Relaxed structures from a DFT study of Sb on Al's site at the Sb core of the 90° Shockley partial in AlSb (F-43m)

They can include metastable forms and reference structures, such as a clean host or a free molecule. Learned potentials proposed many of the starting structures, and made any amorphous part.

The defect in the dipole's cell (Al287Sb289, charge -1, net moment 1 μB), relaxed in r2SCAN:
576
Lattice="21.3824 -21.4636 0.0156 23.9224 21.4636 -0.0279 0 0 17.4789" pbc="T T T"
Al 24.768 -17.432 0.01
Sb 24.649 -14.755 0.007
Sb 11.955 -11.169 0.016
Sb 19.581 -11.152 0.007
Sb 27.097 -11.153 0.005
Al 22.106 -10.27 0.007
Sb 22.126 -7.595 0.012
Sb 29.621 -7.618 0.008
Al 32.132 -6.753 0.026
Al 9.37 -6.668 0.017
Al 17.093 -6.687 0.001
Al 24.647 -6.7 0.01
Sb 32.172 -4.088 0.025
Sb 9.277 -3.989 0.018
Sb 17.218 -4.012 -0.001
Sb 24.756 -4.025 0.014
Al 4.18 -3.121 0.01
Al 19.784 -3.126 0.006
Al 27.276 -3.118 0.003
Sb 20.148 -0.466 0.003
Al 1.249 0.453 0.016
Al 22.673 0.458 -0.006
Sb 23.012 3.123 0.008
Sb 15.634 3.262 -0.002
Al 25.549 4.032 0.009
Al 18.125 4.081 0.009
Sb 33.328 6.604 0.046
Sb 18.205 6.736 0.011
Sb 25.686 6.709 0.009
Al 20.705 7.617 0.006
Al 28.225 7.595 0.015
Al 35.862 7.583 -0.016
Sb 13.218 10.257 -0.012
Sb 20.728 10.284 0.006
Sb 28.265 10.278 0.005
Al 15.721 11.125 0.028
Al 23.232 11.186 -0.002
Al 30.799 11.17 0.014
Sb 23.192 13.861 -0.012
Sb 30.772 13.857 -0.005
Al 18.183 14.684 -0.01
Al 25.702 14.758 -0.012
Sb 3.797 -0.454 0.089
Al 8.665 0.431 0.062
Al 33.194 3.879 0.094
Sb 15.694 13.783 0.067
Al 34.687 -3.27 0.187
Al 15.091 0.675 0.323
Sb 35.156 -0.652 0.674
Al 12.729 0.664 1.406
Sb 37.837 -0.617 1.893
Sb 13.319 -3.892 2.021
Al 13.26 -6.597 2.118
Sb 31.157 -0.581 2.137
Al 42.827 0.472 2.144
Sb 11.942 3.173 2.061
Sb 37.17 3.883 2.087
Al 7.08 4.08 2.14
Al 9.485 7.637 2.124
Sb 18.536 -18.321 2.172
Al 21.041 -17.416 2.19
Sb 20.892 -14.743 2.19
Sb 28.376 -14.722 2.172
Al 23.403 -13.854 2.191
Al 15.853 -13.813 2.191
Sb 23.348 -11.181 2.191
Sb 30.835 -11.176 2.172
Sb 15.786 -11.128 2.186
Al 33.354 -10.354 2.187
Al 25.855 -10.283 2.194
Al 10.689 -10.233 2.208
Al 18.324 -10.243 2.196
Sb 33.34 -7.709 2.192
Sb 18.342 -7.564 2.205
Sb 25.866 -7.617 2.194
Sb 10.706 -7.519 2.199
Al 20.884 -6.689 2.201
Al 28.376 -6.744 2.189
Sb 28.438 -4.079 2.19
Sb 5.498 -3.997 2.203
Sb 20.999 -4.014 2.211
Al 38.246 -3.261 2.169
Al 30.944 -3.236 2.203
Al 15.964 -3.067 2.165
Al 23.54 -3.112 2.2
Al 8.023 -3.041 2.242
Sb 23.843 -0.444 2.205
Al 19.034 0.442 2.227
Al 5.116 0.46 2.249
Al 26.386 0.469 2.165
Sb 4.622 3.116 2.179
Sb 19.289 3.115 2.196
Sb 26.795 3.129 2.197
Al 21.796 4.025 2.199
Al 29.374 3.995 2.202
Al 14.386 4.151 2.154
Sb 21.926 6.701 2.193
Sb 29.496 6.686 2.199
Sb 14.455 6.793 2.189
Sb 37.218 6.828 2.19
Al 16.968 7.607 2.196
Al 24.441 7.611 2.194
Al 32.057 7.551 2.227
Sb 16.978 10.262 2.206
Sb 24.484 10.291 2.187
Sb 32.09 10.263 2.199
Al 19.473 11.162 2.191
Al 27.006 11.191 2.188
Sb 19.433 13.83 2.184
Sb 26.982 13.874 2.178
Al 21.927 14.736 2.177
Al 29.507 14.784 2.182
Sb 21.813 17.407 2.161
Al 24.299 18.326 2.158
Sb 23.958 21 2.166
Al 35.832 -6.844 2.29
Sb 16.541 -0.449 2.26
Sb 35.789 -4.192 2.398
Sb 7.715 -0.367 2.413
Sb 34.18 2.886 2.361
Al 33.58 0.351 2.6
Sb 12.77 -0.406 3.937
Al 38.928 0.436 4.186
Sb 14.504 -7.515 4.342
Al 12.163 -3.002 4.266
Sb 41.516 -0.459 4.26
Al 30.043 0.432 4.305
Sb 15.551 3.111 4.318
Al 10.744 4.122 4.271
Al 41.197 4.06 4.329
Sb 10.728 6.777 4.297
Sb 25.571 17.42 4.346
Al 20.552 18.334 4.331
Sb 22.281 -18.334 4.378
Al 24.777 -17.43 4.382
Sb 24.643 -14.761 4.378
Sb 17.102 -14.733 4.379
Al 27.141 -13.864 4.373
Al 19.631 -13.845 4.378
Sb 11.954 -11.17 4.393
Sb 19.58 -11.167 4.376
Sb 27.082 -11.2 4.375
Al 22.105 -10.281 4.378
Al 29.586 -10.329 4.364
Al 14.49 -10.224 4.365
Sb 29.57 -7.679 4.375
Sb 22.13 -7.606 4.379
Al 32.091 -6.901 4.379
Al 17.069 -6.653 4.39
Al 24.649 -6.704 4.38
Al 9.451 -6.543 4.389
Sb 32.067 -4.273 4.369
Sb 39.481 -4.087 4.375
Sb 17.159 -3.967 4.402
Sb 24.758 -4.031 4.382
Sb 9.482 -3.811 4.393
Al 4.153 -3.134 4.377
Al 19.749 -3.107 4.395
Al 27.278 -3.134 4.379
Sb 3.792 -0.462 4.373
Sb 27.534 -0.462 4.371
Al 15.268 0.425 4.418
Al 1.271 0.462 4.353
Al 22.668 0.459 4.425
Sb 23.02 3.125 4.387
Sb 38.687 3.109 4.43
Sb 8.251 3.258 4.358
Al 18.053 4.004 4.372
Al 25.555 4.037 4.383
Sb 33.314 6.616 4.435
Sb 18.173 6.678 4.378
Sb 25.698 6.719 4.379
Al 13.222 7.645 4.37
Al 20.677 7.582 4.376
Al 28.237 7.615 4.379
Al 35.856 7.583 4.397
Sb 13.213 10.292 4.377
Sb 20.715 10.255 4.37
Sb 28.29 10.306 4.371
Al 15.732 11.111 4.397
Al 23.219 11.167 4.372
Al 30.828 11.22 4.374
Sb 15.715 13.758 4.43
Sb 23.183 13.843 4.362
Sb 30.839 13.927 4.361
Al 18.184 14.704 4.372
Al 25.69 14.745 4.36
Sb 20.119 -0.445 4.475
Sb 30.545 3.081 4.451
Al 33.144 3.901 4.533
Al 34.492 -3.319 4.581
Al 8.83 0.668 4.698
Sb 33.958 -0.709 5.094
Al 11.187 0.655 5.784
Sb 31.336 -0.682 6.347
Sb 37.905 -0.501 6.424
Sb 11.918 3.168 6.436
Sb 30.837 -11.182 6.548
Sb 15.774 -11.149 6.545
Al 13.256 -6.595 6.548
Sb 13.309 -3.889 6.541
Al 30.949 -3.312 6.549
Al 38.215 -3.186 6.538
Al 42.789 0.461 6.456
Al 14.408 4.041 6.514
Sb 14.44 6.709 6.537
Al 9.491 7.625 6.5
Sb 19.441 13.807 6.543
Sb 26.97 13.855 6.544
Al 21.924 14.747 6.541
Al 29.493 14.756 6.542
Sb 21.81 17.426 6.52
Al 24.3 18.338 6.527
Sb 23.967 21.016 6.504
Sb 18.503 -18.329 6.556
Al 21.019 -17.429 6.564
Sb 20.882 -14.753 6.567
Sb 28.373 -14.717 6.575
Al 23.396 -13.862 6.566
Al 15.806 -13.836 6.56
Sb 23.343 -11.187 6.566
Al 18.314 -10.266 6.559
Al 25.851 -10.289 6.559
Al 33.346 -10.33 6.58
Al 10.689 -10.227 6.578
Sb 33.334 -7.683 6.59
Sb 18.347 -7.587 6.557
Sb 25.863 -7.622 6.566
Sb 10.705 -7.517 6.573
Al 35.843 -6.858 6.626
Al 28.376 -6.76 6.564
Al 20.888 -6.703 6.564
Sb 28.433 -4.097 6.569
Sb 5.471 -4.032 6.554
Sb 21.014 -4.029 6.564
Al 7.983 -3.065 6.559
Al 23.556 -3.121 6.573
Al 15.919 -3.034 6.61
Sb 23.905 -0.457 6.59
Al 4.901 0.449 6.602
Al 18.812 0.453 6.643
Al 26.426 0.473 6.583
Sb 4.616 3.126 6.557
Sb 19.26 3.109 6.567
Sb 26.761 3.139 6.592
Al 21.781 4.015 6.567
Al 29.31 4.028 6.604
Al 37.246 4.024 6.565
Al 7.083 4.087 6.571
Sb 21.918 6.694 6.564
Sb 29.486 6.711 6.574
Sb 37.197 6.708 6.557
Al 16.947 7.576 6.561
Al 24.436 7.6 6.564
Al 32.042 7.591 6.59
Sb 16.972 10.236 6.576
Sb 24.48 10.279 6.557
Sb 32.083 10.291 6.567
Al 19.47 11.14 6.553
Al 27.002 11.175 6.556
Sb 35.806 -4.21 6.683
Sb 7.385 -0.445 6.655
Sb 34.711 3.08 6.663
Sb 16.204 -0.363 6.782
Al 35.454 0.488 6.929
Sb 11.155 -0.432 8.296
Al 11.793 -3.03 8.627
Al 39.136 0.435 8.584
Al 10.76 4.106 8.633
Sb 22.27 -18.338 8.75
Sb 17.079 -14.744 8.746
Al 19.609 -13.848 8.75
Al 27.136 -13.813 8.746
Sb 19.569 -11.167 8.75
Sb 27.099 -11.151 8.747
Al 14.498 -10.26 8.736
Al 29.611 -10.278 8.733
Sb 14.538 -7.567 8.709
Sb 29.625 -7.613 8.75
Al 17.093 -6.69 8.745
Sb 39.479 -4.123 8.697
Sb 17.22 -4.014 8.743
Sb 27.756 -0.454 8.691
Sb 41.652 -0.464 8.669
Al 30.354 0.446 8.67
Sb 8.32 3.12 8.72
Sb 30.685 3.111 8.727
Sb 38.584 3.086 8.719
Sb 15.631 3.264 8.738
Al 41.111 4.038 8.709
Sb 10.721 6.758 8.681
Al 13.226 7.606 8.721
Al 20.702 7.621 8.747
Al 35.868 7.581 8.744
Sb 13.217 10.256 8.734
Sb 20.726 10.288 8.745
Sb 28.265 10.281 8.749
Al 23.23 11.19 8.739
Sb 23.189 13.866 8.73
Sb 30.772 13.858 8.737
Al 18.185 14.677 8.72
Al 25.7 14.761 8.729
Sb 25.585 17.437 8.715
Al 20.548 18.317 8.705
Al 24.766 -17.431 8.754
Sb 24.65 -14.755 8.751
Sb 11.958 -11.172 8.761
Al 22.098 -10.276 8.751
Sb 22.129 -7.598 8.755
Al 32.139 -6.752 8.77
Al 9.369 -6.666 8.761
Al 24.654 -6.697 8.755
Sb 32.19 -4.079 8.772
Sb 9.277 -3.988 8.76
Sb 24.781 -4.019 8.759
Al 4.178 -3.121 8.751
Al 19.786 -3.126 8.754
Al 27.313 -3.115 8.759
Sb 3.791 -0.454 8.831
Sb 20.155 -0.465 8.754
Al 8.668 0.431 8.802
Al 1.241 0.452 8.761
Al 22.682 0.457 8.756
Sb 23.003 3.124 8.762
Al 33.298 3.946 8.817
Al 25.536 4.036 8.776
Al 18.12 4.086 8.751
Sb 18.203 6.74 8.752
Sb 25.686 6.712 8.756
Sb 33.325 6.652 8.769
Al 28.226 7.598 8.762
Al 15.727 11.108 8.761
Al 30.799 11.172 8.757
Sb 15.702 13.76 8.792
Al 34.716 -3.29 8.916
Al 15.086 0.677 9.065
Sb 35.25 -0.674 9.363
Al 12.726 0.665 10.148
Sb 37.871 -0.664 10.654
Sb 13.318 -3.892 10.761
Sb 11.941 3.174 10.802
Sb 18.493 -18.321 10.912
Al 21.01 -17.419 10.925
Sb 20.884 -14.745 10.93
Sb 28.379 -14.72 10.911
Al 15.759 -13.886 10.932
Al 23.399 -13.851 10.931
Sb 15.755 -11.183 10.927
Sb 23.354 -11.176 10.931
Sb 30.835 -11.173 10.914
Al 18.296 -10.277 10.937
Al 25.863 -10.268 10.934
Al 33.351 -10.347 10.931
Sb 33.334 -7.701 10.944
Sb 18.334 -7.588 10.945
Sb 25.891 -7.597 10.936
Sb 10.707 -7.521 10.94
Al 20.879 -6.7 10.941
Al 28.404 -6.706 10.934
Al 13.259 -6.597 10.858
Sb 5.497 -3.998 10.943
Sb 21.011 -4.02 10.95
Sb 28.511 -4.032 10.941
Al 38.263 -3.303 10.904
Al 15.961 -3.067 10.905
Al 23.558 -3.111 10.942
Sb 31.363 -0.481 10.927
Sb 23.919 -0.445 10.932
Al 26.493 0.457 10.897
Al 42.793 0.473 10.88
Sb 4.637 3.117 10.911
Sb 19.28 3.119 10.938
Sb 26.835 3.126 10.932
Al 37.178 3.894 10.905
Al 21.784 4.032 10.943
Al 7.09 4.083 10.876
Al 14.384 4.152 10.895
Sb 37.14 6.617 10.915
Sb 21.924 6.707 10.934
Sb 29.508 6.679 10.937
Sb 14.455 6.793 10.93
Al 9.487 7.64 10.864
Al 16.967 7.609 10.938
Al 24.439 7.616 10.937
Sb 16.977 10.263 10.95
Sb 24.482 10.295 10.928
Sb 32.093 10.266 10.941
Al 19.471 11.164 10.93
Al 27.004 11.194 10.93
Sb 19.429 13.832 10.922
Sb 26.98 13.876 10.918
Al 21.92 14.744 10.914
Al 29.506 14.783 10.924
Sb 21.799 17.418 10.896
Al 24.289 18.33 10.896
Sb 23.933 21.002 10.902
Al 10.694 -10.236 10.953
Al 35.841 -6.883 11.013
Al 31.031 -3.156 10.966
Al 8.021 -3.04 10.982
Sb 16.537 -0.449 10.999
Al 19.027 0.445 10.967
Al 5.118 0.459 10.987
Sb 34.536 3.05 11.043
Al 29.424 3.984 10.952
Al 32.064 7.555 10.974
Sb 35.818 -4.246 11.106
Sb 7.716 -0.367 11.152
Al 33.86 0.451 11.309
Sb 12.766 -0.406 12.676
Al 12.161 -3.002 13.005
Sb 41.496 -0.457 13.008
Al 38.897 0.44 12.959
Al 10.745 4.123 13.011
Sb 10.729 6.778 13.037
Sb 22.302 -18.332 13.087
Al 24.792 -17.425 13.107
Sb 17.078 -14.758 13.108
Sb 24.65 -14.754 13.112
Al 19.61 -13.858 13.113
Al 27.146 -13.853 13.11
Sb 11.962 -11.189 13.128
Sb 19.574 -11.178 13.114
Sb 27.092 -11.187 13.114
Al 22.101 -10.282 13.115
Al 29.594 -10.307 13.103
Al 14.487 -10.23 13.102
Sb 29.587 -7.653 13.119
Sb 22.137 -7.605 13.117
Sb 14.505 -7.52 13.078
Al 32.099 -6.836 13.126
Al 17.068 -6.657 13.125
Al 24.658 -6.696 13.119
Al 9.45 -6.543 13.128
Sb 32.115 -4.2 13.142
Sb 39.48 -4.099 13.128
Sb 17.161 -3.969 13.137
Sb 24.787 -4.022 13.119
Sb 9.481 -3.812 13.132
Al 4.151 -3.134 13.115
Al 19.751 -3.106 13.126
Al 27.314 -3.116 13.127
Sb 3.789 -0.463 13.107
Sb 27.641 -0.451 13.112
Al 1.267 0.46 13.082
Al 22.688 0.456 13.136
Sb 15.547 3.112 13.059
Sb 23.025 3.124 13.114
Sb 38.564 3.105 13.064
Sb 8.253 3.259 13.097
Al 18.046 4.009 13.114
Al 25.563 4.031 13.108
Al 41.111 4.024 13.064
Sb 18.17 6.683 13.121
Sb 25.704 6.715 13.112
Al 13.221 7.647 13.11
Al 20.674 7.587 13.117
Al 28.244 7.61 13.116
Al 35.874 7.558 13.114
Sb 13.213 10.293 13.117
Sb 20.711 10.26 13.112
Sb 28.292 10.303 13.107
Al 15.731 11.113 13.142
Al 23.215 11.171 13.111
Al 30.83 11.215 13.118
Sb 23.178 13.847 13.099
Sb 30.84 13.924 13.102
Al 18.182 14.697 13.117
Al 25.687 14.747 13.098
Sb 25.566 17.422 13.082
Al 20.544 18.337 13.075
Sb 20.133 -0.446 13.199
Al 15.264 0.426 13.156
Al 30.19 0.411 13.155
Sb 30.669 3.077 13.161
Sb 33.329 6.626 13.183
Sb 15.711 13.759 13.178
Al 34.577 -3.298 13.271
Al 33.296 3.913 13.259
Al 8.83 0.668 13.437
Sb 34.238 -0.698 13.661
Al 11.187 0.656 14.525
Sb 18.557 -18.329 15.235
Sb 31.487 -0.57 15.248
Sb 37.929 -0.517 15.212
Al 42.799 0.456 15.192
Sb 11.916 3.168 15.178
Al 9.491 7.628 15.237
Sb 23.974 21.014 15.24
Al 21.057 -17.422 15.267
Sb 20.891 -14.747 15.295
Sb 28.374 -14.715 15.312
Al 23.403 -13.854 15.299
Al 15.807 -13.84 15.291
Sb 15.775 -11.151 15.281
Sb 23.351 -11.179 15.301
Sb 30.838 -11.178 15.285
Al 18.315 -10.267 15.296
Al 25.859 -10.276 15.296
Al 33.345 -10.321 15.315
Al 10.692 -10.233 15.306
Sb 33.332 -7.674 15.324
Sb 18.347 -7.588 15.292
Sb 25.877 -7.607 15.305
Sb 10.705 -7.522 15.307
Al 20.888 -6.702 15.298
Al 28.389 -6.726 15.305
Al 13.255 -6.596 15.283
Sb 28.477 -4.064 15.316
Sb 5.47 -4.032 15.291
Sb 21.013 -4.029 15.295
Sb 13.309 -3.889 15.278
Al 30.976 -3.168 15.304
Al 38.216 -3.194 15.295
Al 7.982 -3.066 15.296
Al 23.555 -3.12 15.298
Al 15.919 -3.034 15.344
Sb 23.903 -0.457 15.306
Al 4.9 0.45 15.336
Al 26.425 0.468 15.287
Sb 4.617 3.127 15.29
Sb 19.262 3.108 15.3
Sb 26.786 3.134 15.298
Al 14.407 4.041 15.256
Al 21.785 4.013 15.296
Al 29.347 4.019 15.296
Al 37.278 3.999 15.283
Al 7.083 4.089 15.309
Sb 14.44 6.708 15.276
Sb 21.919 6.693 15.298
Sb 29.493 6.705 15.309
Sb 37.203 6.69 15.295
Al 16.945 7.581 15.306
Al 24.439 7.598 15.296
Al 32.052 7.575 15.347
Sb 16.968 10.243 15.325
Sb 24.48 10.277 15.292
Sb 32.087 10.28 15.309
Al 19.468 11.142 15.298
Al 27.002 11.173 15.292
Sb 19.438 13.808 15.29
Sb 26.969 13.854 15.281
Al 21.922 14.744 15.281
Al 29.492 14.755 15.28
Sb 21.811 17.421 15.258
Al 24.301 18.336 15.266
Al 35.838 -6.839 15.373
Sb 35.8 -4.194 15.435
Sb 7.384 -0.445 15.392
Al 18.817 0.451 15.368
Sb 16.207 -0.364 15.514
Sb 34.735 3.063 15.462
Al 35.467 0.463 15.677
Sb 11.154 -0.432 17.036
Al 39.206 0.41 17.321
Sb 38.839 3.067 17.281
Al 17.355 -17.385 17.431
Sb 14.537 -7.565 17.445
Al 11.793 -3.03 17.365
Sb 41.701 -0.486 17.422
Al 30.179 0.416 17.365
Al 10.756 4.106 17.374
Sb 10.72 6.759 17.42
Sb 22.273 -18.337 17.477
Sb 17.114 -14.717 17.473
Al 19.638 -13.829 17.483
Al 27.135 -13.814 17.483
Al 14.5 -10.257 17.469
Al 29.609 -10.281 17.47
Sb 39.479 -4.118 17.458
Sb 27.616 -0.455 17.467
Sb 8.314 3.121 17.462
Sb 30.594 3.081 17.462
Al 13.226 7.606 17.459
Sb 25.589 17.434 17.453
Al 20.56 18.299 17.452
